DFT results

Compound & Space group & Case & Theory & Remark & Result \\
\hline
pre-reaction complex of the gas-phase protolysis SiBr4 + N2H4 → SiBr3NHNH2 + HBr & - & total electron spin 0 & PBE0-D3(BJ)//ωB97X-D3(BJ) & not checked against measurements & enthalpy at 298 K relative to the separated reactants -34.3 kJ/mol \\
reaction H2* + I* → HI* + H* on Al-terminated γ-TiAl(110) & - & - & harmonic transition-state theory on RPBE//rev-vdW-DF2 & probably too high; only an estimate, as no saddle converged & log10 of the forward rate constant in s⁻¹ (200 °C, per site at unit coverages) -4.8; log10 of the forward rate constant in s⁻¹ (300 °C, per site at unit coverages) -2.0; log10 of the forward rate constant in s⁻¹ (400 °C, per site at unit coverages) -0.1; log10 of the backward rate constant in s⁻¹ (300 °C, per site at unit coverages) 7.0 \\
H at the Σ17 (530)[001] symmetric tilt grain boundary in bcc Mo & - & 1.15 solute atoms per nm² & RPBE & the same calculation in r2SCAN missed its lab check & segregation energy from its most stable site in bulk Mo (negative if bound) (most stable site) -0.78 eV \\
amorphous indium gallium oxide with an atomic In:Ga ratio of 1:1 & - & Ga atom (neighbours O at 1.81, 1.85 and 1.91 Å; H at 1.60 Å; nearest metal Ga at 2.89 Å; 1.6 Å from the defect) at an O vacancy holding one H (charge +1; as H on metal; the missing O was bonded to 1 In and 2 Ga; nearest metals Ga at 1.8 Å, In at 2.0 Å, Ga at 2.7 Å, Ga at 3.0 Å and In at 3.2 Å) & LAK on r2SCAN geometries & such values missed their lab check; a learned potential made the glass & quadrupole coupling C_Q of ⁷¹Ga -17.1 MHz; field-gradient asymmetry η 0.50 \\
amorphous SiO2 film surface with an areal OH density of 4.1/nm² & - & reaction O-H* + Ru(EtCp)(NC4H4) → O-Ru(EtCp)* + pyrrole (Ru(EtCp)(NC4H4) = (ethylcyclopentadienyl)(pyrrolyl)ruthenium), simulation cell cross-section 1.45 nm² & rev-vdW-DF2//r2SCAN+rVV10 & not checked against measurements; one patch of a glass that a learned potential made; the slab has a lower form & reaction energy (from the separated reactants to the adsorbed products) -0.68 eV; reaction energy (from the separated reactants to the separated products) 0.71 eV; reaction energy (from the separated reactants to the separated products, with the surface annealed) 0.53 eV; desorption energy of the gaseous product 1.38 eV \\
rutile TiO2 with 2 Al for Ti and 1 O vacancy in 16 formula units & - & lowest arrangement found, (101) film strained 50% of the way to the lattice of MoO2, space group P1 & DFT-PBEsol & not checked against measurements; the rutile cell can't hold a distortion that may lower it; for one orientation of the dopants & lowest zone-center optical phonon (47-atom cell, no LO-TO splitting) 75 cm-1; highest zone-center optical phonon (47-atom cell, no LO-TO splitting) 864 cm-1 \\
180° DW on (11-20) in wurtzite-type Al0.583Ga0.417N & - & a-plane (armchair) inversion domain boundary, one random occupation of 240 lattice sites & r2SCAN+rVV10 & not checked against measurements & wall energy 343 mJ/m²; mean barrier for the wall to move one step, held flat 327 mJ/m² \\
amorphous carbon-doped silicon oxide (SiCOH) with a methyl/Si molar ratio of one third (represented by Si30C10O55H30) & - & reaction Si-CH3 + HF → Si-F + CH4 of one molecule with one Si-CH3 bond, once the molecule has reacted with one 1.84 Å bond taken as typical, where the attacked silicon was bonded to 3 O and 1 C and the departing carbon to 3 H and 1 Si, making angles of 111°, 111° and 111° with the bond & r2SCAN+rVV10 & the glass is a bond-switching model & Bader charge of the attacked Si 3.28 e; Bader charge of the molecule's F -0.85 e \\
SiH2(NEt2)2 adsorbed on bare Co(0001) & - & coverage 0.68 per nm², reacted: split into SiC8H21N2 (on Co) and H (on Co), 1 Si-H bond opened & r2SCAN+rVV10 & this method missed its lab check; other products may be lower & reactive adsorption energy from the gas (negative if exothermic) -3.18 eV \\
near-interface V_O, a-Al2O3 on bixbyite In2O3(001) & - & 7.2 Å into the bixbyite In2O3 from interface 2, total charge +1, reaction: H in the O vacancy → the vacancy + H on a nearby anion & HISS & one path at one site in one model; may include a change elsewhere in the stack; not checked against measurements & forward barrier 1.77 eV; reverse barrier 0.70 eV; reaction energy (final less initial state) 1.06 eV \\
F adatom on Al/Rh-terminated RhAl(110) & - & - & detailed balance with unit sticking on RPBE//rev-vdW-DF2 & the same calculation in rev-vdW-DF2 missed its lab check on binding energies & log10 of the desorption rate constant in s⁻¹ (200 °C) -31.4; log10 of the desorption rate constant in s⁻¹ (300 °C) -23.5; log10 of the desorption rate constant in s⁻¹ (400 °C) -17.9 \\
potassium–zinc neutral-atom pair in isolation & - & lowest-energy state found, separate α and β spatial orbitals & scalar-relativistic r2SCAN & - & net number of unpaired spins (1.1 Å apart) 1; net number of unpaired spins (1.2 Å apart) 1; net number of unpaired spins (1.3 Å apart) 1; net number of unpaired spins (1.4 Å apart) 1; net number of unpaired spins (1.5 Å apart) 1; net number of unpaired spins (1.6 Å apart) 1 \\
2H-WSe2 & P6_3/mmc, No. 194 & O-for-Se substitution, 2H polytype, at the measured lattice, charge 0, C3v symmetry, local vibrational mode: the 2nd highest of 3, 2-fold degenerate & DFT-HSE06 & - & harmonic wavenumber 496 cm-1 \\
the reaction Rh(CH3C(O)CHC(CH2)O)(CO)2* → Rh(CO)2* + CH3C(O)CHC(CH2)O* on Rh(211) & - & - & harmonic transition-state theory on optB88-vdW//rev-vdW-DF2 & the same calculation in rev-vdW-DF2 missed its lab check on barriers; an earlier saddle may be higher & log10 of the forward rate constant in s⁻¹ (200 °C) 6.0; log10 of the forward rate constant in s⁻¹ (300 °C) 7.0; log10 of the forward rate constant in s⁻¹ (400 °C) 7.7; log10 of the backward rate constant in s⁻¹ (300 °C, per site at unit coverages) 5.8 \\
CoSi2(111) (bare, Si-Co-Si termination) & - & surface Si atom (bonded to 3 Co and 2 Si, and to C of the adsorbate; level with the adsorbate-free surface's top heavy atom; one of 2 alike) beside reacted hexafluorobutadiene (split into C4F5 (on Co and Si) and F (on Si)), θ = 0.91 nm⁻² & PBEsol ΔSCF on r2SCAN+rVV10 geometries & its lab check passed, but had no case like this; other products may be lower & core-level Si 2p3/2 binding energy (from the Fermi level, calibrated to one measured line) 99.19 eV; core-level Si 2p3/2 binding-energy shift (relative to the substrate's own line) -0.39 eV \\
second intermediate in the aqueous cleavage of the B-N bond of B(OH)2-NHB(NH2)2 (a cluster model of boron nitride) by water & - & 3 further explicit waters, in pure water, associative path; at this point: adduct & ωB97M-V/SMD//B3LYP-D4 & - & B-N Wiberg bond order (bond to the leaving group) 0.58; intrinsic atomic orbital charge on the central B 0.88 e; intrinsic atomic orbital charge on the leaving N -0.73 e \\